DFT results

compound & symmetry & system & functional & remark & result \\
\hline
Pd3AuBi8 & R-3 & - & r2SCAN+rVV10 & - & cell volume per atom 26.0 A^3/atom \\
AuWTe4 & P21/m & no spin & r²SCAN & - & cell volume per atom 30.0 A^3/atom \\
Sr2NbO4 & I4/mmm & - & r2SCAN+rVV10 & - & optical transmission window width above the lowest-energy plasmon 2.61 eV; hyperbolic bandwidth 0.55 eV; C* (CIE L*C*h) 5; CIE L* 31; redness (a*) -3; b* -4 \\
α-manganese sulfide & Fm-3m & - & Meep, on r2SCAN with the gap of HSE06 & - & wire-grid PER at 193 nm 34.1 dB; transmittance of the wire-grid polariser at a wavelength of 193 nm 26 % \\
LiIr2Ga2Sn & P63/mmc & - & r²SCAN & - & shear modulus 34 GPa; E-modulus 94 GPa \\
Hf2WOs & Fm-3m & - & r²SCAN & - & cell volume per atom 17.5 A^3/atom \\
Te2Se4(010) & P-1 & - & r2SCAN+rVV10 & - & ionisation energy 5.17 eV \\
GeSi2O6 & P4_32_12 & - & r²SCAN & - & heat of formation -2.58 eV per atom \\
PtAsSe(100) & P2_13 & - & r2SCAN+rVV10 & - & work function Φ 5.04 eV \\
InGaN2 & I-42d & - & r²SCAN & - & K0 166 GPa \\
Rb2GaAlSn4 & Cc & temperature: 600, bands: hse06, carriers: holes, doping: 19 & strained cells' stresses (r2SCAN) & - & P-wave modulus (AMSET input) 73 GPa \\
Zr8Al4C11 & P6_3/mmc & - & r²SCAN & - & total magnetic moment per atom 0.00 μB/atom \\
cubic perovskite CaNiH3 & - & - & PBEsol & - & electron-phonon resistivity at 300 K 2.6 micro-ohm cm \\
Cu6Zn6Al(010) & Fmm2 & - & r²SCAN & - & work function Φ 4.72 eV \\
BONH2(012) & P2_1/m & - & r2SCAN+rVV10 & - & surface energy per unit area 0.06 J/m2 \\
Re3ON & P63mc & - & r²SCAN & - & cell volume per atom 13.1 A^3/atom \\
Sr2HfSe4(001) & Pbam & - & r2SCAN+rVV10 & - & surface energy per unit area 0.65 J/m2 \\
Cd3ZnSe4 & P-43m & - & HSE06 & - & theoretical VBM–CBM gap 1.65 eV \\
Mg30CdZnO32 & P4/mmm & - & r²SCAN & - & shear modulus 127 GPa; E-modulus 303 GPa \\
SrV4O9 & P4/n & temperature: 300 & Boltzmann equation in the hybrid HSE06 & without scattering by spins & average κL at 300 K (HSE06, BTE) 6.16 W/m-K; min. principal κL (300 K, BTE, HSE06) 2.94 W/m-K; HSE06 Boltzmann-transport lattice thermal conductivity anisotropy (highest/lowest direction) at 300 K 2.64 \\
hafnium tritelluride (HfTe3) & P2_1/m & - & r2SCAN+rVV10 & - & spin polarization P of the electric current (P < 0 for minority spin) 0.00 %; root mean square Fermi velocity 6.90 10⁵ m/s; smallest principal value of the plasma frequency tensor 0.79 eV; ρλ figure of merit 30.1 10⁻¹⁶ Ω m²; resistivity × electron MFP, best axis 13.7 10⁻¹⁶ Ω m²; (ρλ)_max (worst axis) 320.5 10⁻¹⁶ Ω m² \\
Na2Ta3S6 & R32 & - & r²SCAN & - & heat of formation -1.38 eV per atom \\
magnesium hydroxybromide (Mg(OH)Br) & P3m1 & - & HSE06+D3 & - & theoretical VBM–CBM gap 4.10 eV \\
Tl2ReTcS4 & P1 & temperature: 300 & self-consistent phonons (a learned potential corrected by r2SCAN+rVV10, on DFT's structure as the potential relaxed it when warm) & - & lowest static phonon frequency in the supercell at 300 K (SCPH, r2SCAN-corrected potential) 3 cm^-1; static-limit frequency of the lowest-lying mode that doubles the unit cell, from SCPH at 300 K with a machine-learned potential corrected to the r2SCAN level 3 cm^-1; static frequency of the lowest-lying zone-centre optic mode at 300 K by SCPH with an interatomic potential corrected to the r2SCAN level 20 cm^-1; SCPH static frequency of the lowest Γ-point optical mode (if polar) at 300 K with an r2SCAN-corrected MLIP 20 cm^-1; SCPH anharmonicity parameter σ at T = 300 K with an interatomic potential corrected to the r2SCAN+rVV10 level 0.18; mean atomic volume at 300 K by SCPH with an r²SCAN-corrected machine-learned force field 23.79 A^3/atom \\